First-principles data

Compound & System & Functional & Remark & Initial-state ΔBE(Zn 1s) vs. the Zn mean in the defect-free film [eV] & Zn 1s binding energy shift without final-state effects, relative to the same atom in the absence of the defect [eV] \\
\hline
amorphous oxide of In and Zn in the atomic ratio 1:3 & Zn atom (bonded to 4 O; 3.99 Å from the defect) at an O vacancy holding one H (charge -1; as H on metal; the missing O was bonded to 3 In and 1 Zn; nearest metals In at 1.6 Å, In at 2.0 Å, Zn at 2.3 Å, In at 2.7 Å and In at 3.6 Å) & r²SCAN & not checked against measurements; a learned potential made the glass; it may ionize in a larger cell; metals trap two of the electrons, and in HSE06 such forms are almost never as stable as charge +1; without the cell's charged background, about 0.2 eV higher per unit of positive charge; with the core hole its sign may differ & -0.10 & -0.09 \\
melt-quenched amorphous InGaZnO$_{4}$ (quench rate 3 K/ps) & Zn atom (bonded to 4 O; 3.70 Å from the defect) at an O vacancy holding two H (charge +2; as one H on metal and a hydroxyl; the missing O was bonded to 2 In and 2 Zn; nearest metals In at 2.1 Å, In at 2.1 Å, Zn at 2.2 Å, Zn at 2.5 Å and Ga at 3.4 Å) & r²SCAN & not checked against measurements; a learned potential made the glass; without the cell's charged background, about 0.2 eV higher per unit of positive charge; with the core hole its sign may differ & 0.40 & 0.14 \\
amorphous In-Ga-Zn oxide (In:Ga:Zn = 2:1:3) & Zn atom (bonded to 4 O; 3.52 Å from the defect) at interstitial H (charge -1; as H on metal; nearest metals Zn at 1.6 Å, In at 1.9 Å, In at 3.1 Å, In at 3.3 Å and Zn at 3.5 Å) & r²SCAN & not checked against measurements; a learned potential made the glass; usually not the lowest form at this charge; without the cell's charged background, about 0.2 eV higher per unit of positive charge; with the core hole its sign may differ & -0.14 & 0.09 \\
amorphous In-Zn oxide (In:Zn = 1:5) & Zn atom (bonded to 4 O; 3.31 Å from the defect) at interstitial H (charge -1; as H on metal; nearest metals Zn at 1.6 Å, Zn at 1.8 Å, Zn at 2.2 Å, Zn at 3.3 Å and Zn at 3.3 Å) & r²SCAN & not checked against measurements; a learned potential made the glass; usually not the lowest form at this charge; includes a lasting rearrangement of the glass; without the cell's charged background, about 0.2 eV higher per unit of positive charge; with the core hole its sign may differ & 0.12 & 0.07 \\
amorphous oxide with a metal composition of In:Ga:Zn = 1:3:6 & Zn atom (bonded to 4 O; 2.95 Å from the defect) at an O vacancy holding one H (charge -1; as H on metal; the missing O was bonded to 1 In, 1 Ga and 2 Zn; nearest metals Zn at 1.6 Å, Zn at 1.8 Å, Ga at 2.2 Å, In at 2.3 Å and Zn at 2.6 Å) & r²SCAN & not checked against measurements; a learned potential made the glass; it may ionize in a larger cell; metals trap two of the electrons, and in HSE06 such forms are almost never as stable as charge +1; without the cell's charged background, about 0.2 eV higher per unit of positive charge; with the core hole its sign may differ & 0.07 & -0.18 \\
amorphous oxide of Ga and Zn in the atomic ratio 1:2 & Zn atom (bonded to 3 O and 1 H; to 4 O without the defect; 1.70 Å from the defect) at an O vacancy holding one H (charge -1; as H on metal; the missing O was bonded to 4 Zn; nearest metals Zn at 1.7 Å, Zn at 2.0 Å, Zn at 2.3 Å, Zn at 2.7 Å and Zn at 3.3 Å) & r²SCAN & not checked against measurements; a learned potential made the glass; it may ionize in a larger cell; metals trap two of the electrons, and in HSE06 such forms are almost never as stable as charge +1; includes a lasting rearrangement of the glass; without the cell's charged background, about 0.2 eV higher per unit of positive charge; with the core hole its sign may differ & 0.41 & 0.64 \\
amorphous oxide of Ga and Zn in the atomic ratio 1:5 & Zn atom (with a share of the trapped electrons; neighbours O at 1.87 and 2.02 Å; nearest metal Zn at 2.44 Å; 3.09 Å from the defect) at interstitial H (charge -1; as a hydroxyl; nearest metals Zn at 2.4 Å, Zn at 2.5 Å, Zn at 2.5 Å, Zn at 2.8 Å and Zn at 3.1 Å) & r²SCAN & not checked against measurements; a learned potential made the glass; it may ionize in a larger cell; metals trap two of the electrons, and in HSE06 such forms are almost never as stable as charge +1; without the cell's charged background, about 0.2 eV higher per unit of positive charge; with the core hole its sign may differ & 0.39 & 0.43 \\
amorphous oxide of Ga and Zn in the atomic ratio 1:1 & Zn atom (bonded to 5 O; to 4 O without the defect; 2.55 Å from the defect) at an O vacancy (charge +2; the missing O was bonded to 4 Zn; nearest metals Zn at 1.8 Å, Zn at 2.1 Å, Zn at 2.4 Å, Zn at 2.5 Å and Ga at 3.0 Å) & r²SCAN & not checked against measurements; a learned potential made the glass; without the cell's charged background, about 0.2 eV higher per unit of positive charge; with the core hole its sign may differ & 0.00 & 0.30 \\
amorphous oxide of Ga and Zn in the atomic ratio 2:1 & Zn atom (bonded to 4 O; 3.41 Å from the defect) at an O vacancy holding one H (charge +1; as H on metal; the missing O was bonded to 3 Ga; nearest metals Ga at 1.6 Å, Ga at 2.7 Å, Ga at 3.2 Å, Ga at 3.4 Å and Zn at 3.4 Å) & r²SCAN & not checked against measurements; a learned potential made the glass; without the cell's charged background, about 0.2 eV higher per unit of positive charge; with the core hole its sign may differ & -0.27 & -0.03 \\
amorphous Ga-Zn oxide (Ga:Zn = 5:1) & Zn atom (bonded to 4 O; 3.14 Å from the defect) at interstitial H (charge +1; as a hydroxyl; nearest metals Ga at 2.3 Å, Zn at 2.3 Å, Ga at 2.6 Å, Ga at 2.7 Å and Ga at 2.8 Å) & r²SCAN & not checked against measurements; a learned potential made the glass; includes a lasting rearrangement of the glass; without the cell's charged background, about 0.2 eV higher per unit of positive charge; with the core hole its sign may differ & -0.37 & -0.03 \\
amorphous In-Ga-Zn oxide (In:Ga:Zn = 3:2:1) & Zn atom (bonded to 4 O; 3.39 Å from the defect) at an O vacancy holding one H (charge -1; as H on metal; the missing O was bonded to 2 In and 1 Ga; nearest metals In at 1.9 Å, In at 2.1 Å, Ga at 2.4 Å, Ga at 3.3 Å and Ga at 3.4 Å) & r²SCAN & not checked against measurements; a learned potential made the glass; it may ionize in a larger cell; metals trap two of the electrons, and in HSE06 such forms are almost never as stable as charge +1; without the cell's charged background, about 0.2 eV higher per unit of positive charge; with the core hole its sign may differ & 0.22 & 0.07 \\
amorphous oxide of In and Zn in the atomic ratio 1:1 & Zn atom (bonded to 3 O; to 4 O without the defect; 1.65 Å from the defect) at an O vacancy (charge 0; the missing O was bonded to 1 In and 2 Zn; nearest metals Zn at 1.7 Å, In at 1.8 Å, Zn at 2.3 Å, Zn at 3.4 Å and Zn at 3.5 Å) & r²SCAN & not checked against measurements; a learned potential made the glass; the structure isn't a minimum in HSE06; with the core hole its sign may differ & 0.47 & 0.77 \\
amorphous oxide of In and Zn in the atomic ratio 1:2 & Zn atom (bonded to 4 O; 2.95 Å from the defect) at an O vacancy (charge +2; the missing O was bonded to 1 In and 3 Zn; nearest metals Zn at 2.3 Å, In at 2.4 Å, Zn at 2.8 Å, Zn at 2.9 Å and Zn at 3.0 Å) & r²SCAN & not checked against measurements; a learned potential made the glass; without the cell's charged background, about 0.2 eV higher per unit of positive charge; with the core hole its sign may differ & 0.28 & -0.01 \\
amorphous In-Zn oxide (In:Zn = 5:1) & Zn atom (bonded to 4 O; to 5 O without the defect; 2.81 Å from the defect) at an O vacancy holding two H (charge +2; as one H on metal and a hydroxyl; the missing O was bonded to 3 In; nearest metals In at 2.0 Å, In at 2.3 Å, In at 2.7 Å, Zn at 2.8 Å and In at 3.5 Å) & r²SCAN & not checked against measurements; a learned potential made the glass; without the cell's charged background, about 0.2 eV higher per unit of positive charge; with the core hole its sign may differ & 0.17 & 0.20 \\
amorphous oxide with a metal composition of In:Ga:Zn = 1:1:4 & Zn atom (bonded to 3 O; to 4 O without the defect; 1.90 Å from the defect) at an O vacancy (charge 0; the missing O was bonded to 4 Zn; nearest metals Zn at 1.6 Å, Zn at 1.9 Å, Zn at 1.9 Å, Zn at 3.0 Å and In at 3.6 Å) & r²SCAN & not checked against measurements; a learned potential made the glass; with the core hole its sign may differ & 0.55 & 0.47 \\
amorphous oxide with a metal composition of In:Ga:Zn = 1:2:1 & Zn atom (bonded to 4 O; 3.47 Å from the defect) at interstitial H (charge -1; as a hydroxyl; nearest metals Ga at 2.5 Å, Ga at 2.5 Å, Ga at 2.8 Å, In at 2.8 Å and In at 3.0 Å) & r²SCAN & not checked against measurements; a learned potential made the glass; it may ionize in a larger cell; metals trap two of the electrons, and in HSE06 such forms are almost never as stable as charge +1; includes a lasting rearrangement of the glass; without the cell's charged background, about 0.2 eV higher per unit of positive charge; with the core hole its sign may differ & 0.36 & -0.03 \\
amorphous In-Ga-Zn oxide (In:Ga:Zn = 5:1:6) & Zn atom (bonded to 4 O; 3.87 Å from the defect) at an O vacancy (charge 0; the missing O was bonded to 1 In and 3 Zn; nearest metals In at 1.8 Å, Zn at 1.9 Å, Zn at 2.1 Å, Zn at 2.7 Å and Zn at 3.7 Å) & r²SCAN & not checked against measurements; a learned potential made the glass; with the core hole its sign may differ & -0.06 & -0.05 \\
amorphous oxide with a metal composition of In:Ga:Zn = 2:3:1 & Zn atom (bonded to 5 O; 2.13 Å from the defect) at an O vacancy holding one H (charge -1; as H on metal; the missing O was bonded to 2 In, 1 Ga and 1 Zn; nearest metals In at 2.1 Å, Zn at 2.1 Å, Ga at 2.3 Å, In at 2.9 Å and Ga at 3.4 Å) & r²SCAN & not checked against measurements; a learned potential made the glass; it may ionize in a larger cell; metals trap two of the electrons, and in HSE06 such forms are almost never as stable as charge +1; without the cell's charged background, about 0.2 eV higher per unit of positive charge; with the core hole its sign may differ & -0.56 & -0.12 \\
amorphous oxide with a metal composition of In:Ga:Zn = 2:1:2 & Zn atom (bonded to 4 O; 2.40 Å from the defect) at interstitial H (charge +1; as a hydroxyl; nearest metals Zn at 2.4 Å, Zn at 2.5 Å, Zn at 2.5 Å, In at 2.6 Å and In at 3.0 Å) & r²SCAN & not checked against measurements; a learned potential made the glass; includes a lasting rearrangement of the glass; without the cell's charged background, about 0.2 eV higher per unit of positive charge; with the core hole its sign may differ & -0.15 & -0.17 \\
amorphous oxide with a metal composition of In:Ga:Zn = 4:2:3 & Zn atom (bonded to 3 O and 1 H; to 4 O without the defect; 2.13 Å from the defect) at an O vacancy with one H 2.7 Å away (charge -1; as H on metal; the missing O was bonded to 1 In, 1 Ga and 1 Zn; the metals nearest to the vacant site are Zn at 1.8 Å, In at 1.8 Å, In at 2.8 Å, In at 2.9 Å and Ga at 3.1 Å) & r²SCAN & not checked against measurements; a learned potential made the glass; metals trap two of the electrons, and in HSE06 such forms are almost never as stable as charge +1; without the cell's charged background, about 0.2 eV higher per unit of positive charge; with the core hole its sign may differ & 0.48 & 0.52 \\
amorphous oxide of In and Zn in the atomic ratio 2:1 & Zn atom (bonded to 5 O; to 4 O without the defect; 2.28 Å from the defect) at interstitial H (charge +1; as a hydroxyl; nearest metals Zn at 2.3 Å, Zn at 2.4 Å, In at 2.7 Å, Zn at 2.9 Å and In at 2.9 Å) & r²SCAN & not checked against measurements; a learned potential made the glass; without the cell's charged background, about 0.2 eV higher per unit of positive charge; with the core hole its sign may differ & 0.21 & 0.04 \\